Simulation summary

cleavage of CH2* into CH* and H* on Al/Cu-terminated η2-CuAl(001) (setting with b shortest and a longest) by r2SCAN+rVV10//rev-vdW-DF2 (remark: the same calculation in rev-vdW-DF2 missed its lab check) -> Ea from the adsorbed reactant 1.44 eV
reaction Rh(EtCp)(cod)* → Rh(cyclo[C(CHCH3)CHCHCHCH])(cod)* + H* on Rh(211) precovered with 7.9 NH per nm², 1.78 nm² cell, cod: 1,5-cyclooctadiene by rev-vdW-DF2 (remark: this method missed its lab check on clean surfaces' barriers) -> Ea from the adsorbed reactant 0.75 eV
reaction Ru(chd)(CO)3* → Ru(chd)(CO)2* + CO* on Ru(10-15) precovered with 5.9 NH per nm², 1.69 nm² cell, chd: 1,3-cyclohexadiene by RPBE//rev-vdW-DF2 (remark: the layer rearranges into a higher form than its reference, and a lower one may exist; an adsorbed state may be short-lived; the search may have missed a lower arrangement of the layer) -> Ea from the adsorbed reactant 0.21 eV
surface reaction CH3N_ads → CH3_ads + N_ads on tetragonal MoSi2(110) terminated by both Mo and Si atoms by rev-vdW-DF2 (remark: this method missed its lab check) -> Ea from the adsorbed reactant 1.53 eV
breakdown of RuCl(CO) already adsorbed on Al/Ru-terminated RuAl(110) into RuCl* and CO* by RPBE//rev-vdW-DF2 (remark: the barrier may be too low, as DFT didn't follow the whole path; an earlier saddle may be higher) -> Ea from the adsorbed reactant 0.20 eV
CH3OH* → CH2OH* + H* on EtCp-precovered Ir(111) (1.9 EtCp/nm²), 1.61 nm² cell by r2SCAN+rVV10//rev-vdW-DF2 (remark: the same calculation in rev-vdW-DF2 missed its lab check on clean surfaces' barriers) -> Ea from the adsorbed reactant 0.68 eV, reverse barrier referenced to the products adsorbed separately 0.80 eV
surface decomposition of CH2C(CH2)NH* to CH2C(CH2)N* + H* on the Al termination of NiAl(100) by r2SCAN+rVV10//rev-vdW-DF2 (remark: the same calculation in rev-vdW-DF2 missed its lab check) -> Ea from the adsorbed reactant 1.39 eV
CH3CH(CH3)OH(ads) → CH3C(CH3)OH(ads) + H(ads) on Mo(110) at a CO precoverage of 10.7 nm⁻², 1.12 nm² cell by optB88-vdW//rev-vdW-DF2 (remark: the same calculation in rev-vdW-DF2 missed its lab check on clean surfaces' barriers; the barrier may be too high, as the path starts above the reactants' lowest state; the layer rearranges into a higher form than its reference, and a lower one may exist; the barrier may be too low, as DFT didn't follow the whole path) -> Ea from the adsorbed reactant 1.58 eV, transition-state energy relative to the gas-phase reactant 1.22 eV
the reaction Hf(N(CH3)2)3(NH2)(Cp)* → Hf(HN(CH3)2)(N(CH3)2)2Cp(NH)* on Hf/N-terminated HfN(100) by r2SCAN+rVV10//rev-vdW-DF2 (remark: the same calculation in rev-vdW-DF2 missed its lab check; a much lower path may exist) -> Ea from the adsorbed reactant 2.08 eV
reaction Co(acac)2* → Co(CH3C(O)CHC(CH2)O)(acac)* + H* on Co/Si-terminated CoSi(100) precovered with 1.9 acac per nm², 1.56 nm² cell, acac: acetylacetonate by rev-vdW-DF2 (remark: this method missed its lab check on clean surfaces' barriers) -> Ea from the adsorbed reactant 1.20 eV
reaction Co(iPr-amd)2* → Co(CH3CH(CH3)NC(CH2)NCH(CH3)CH3)(iPr-amd)* + H* on Si-terminated CoSi2(111) precovered with 16.1 Si per nm², 1.49 nm² cell, iPr-amd: N,N'-diisopropylacetamidinate by optB88-vdW//rev-vdW-DF2 (remark: the same calculation in rev-vdW-DF2 missed its lab check on clean surfaces' barriers) -> Ea from the adsorbed reactant 1.17 eV, transition-state energy relative to the gas-phase reactant -0.73 eV
the reaction CH3CCHCCH2* → CH3CCHCCH* + H* on Sc/Si-terminated ScSi(010) (axes c < a < b) by optB88-vdW//rev-vdW-DF2 (remark: the same calculation in rev-vdW-DF2 missed its lab check) -> Ea from the adsorbed reactant 0.87 eV
c-[C(O)CCHCH2CHCCH2CH2]* → CCHCH2CHCCH2CH2CO* on Pt(111) by optB88-vdW//rev-vdW-DF2 (remark: the same calculation in rev-vdW-DF2 missed its lab check) -> Ea from the adsorbed reactant 1.04 eV
the reaction BH2OC(CF3)(CHC(CF3)(O))* → hfac* + BH2* on Cu(111), hfac: hexafluoroacetylacetonate by RPBE//rev-vdW-DF2 (remark: a lower, chelated state may have been missed; the reactant is unbound in this method, so this means little) -> Ea from the adsorbed reactant 0.82 eV
reaction Si2H6* → SiH3SiH2* + H* on Si-terminated NiSi2(111) precovered with 7.8 CO per nm², 1.15 nm² cell by r2SCAN+rVV10//rev-vdW-DF2 (remark: the same calculation in rev-vdW-DF2 missed its lab check on clean surfaces' barriers; the surface itself rearranges; the layer rearranges into a lower form than its reference; the layer has a lower arrangement that the search missed; counts from the reactant's rearranged layer; the top may be too high, as its layer is in a higher form than the reactant's; the layer is metastable; only an estimate, as no saddle converged) -> Ea from the adsorbed reactant 0.65 eV
reaction Ti(N(CH3)2)2Cl2* → Ti(N(CH3)2)Cl2* + N(CH3)2* on Si-terminated C54-TiSi2(111) precovered with 13.9 H per nm², 1.36 nm² cell by rev-vdW-DF2 (remark: this method missed its lab check on clean surfaces' barriers; the surface itself rearranges; the layer rearranges into a higher form than its reference, and a lower one may exist; may include a further rebuilding of the surface; getting through the layer probably has a higher barrier) -> Ea from the adsorbed reactant 0.31 eV, transition-state energy relative to the gas-phase reactant -0.36 eV